Calculated properties

Formula; Symmetry; Functional; Theoretical density [g cm⁻³]; Energy relative to competing phases [meV per atom]; Cohesive energy (E_coh) [eV atom⁻¹]
tetragonal CsBa2Ta3O10; P4/mmm; r2SCAN+rVV10; 7.50; -1; 6.90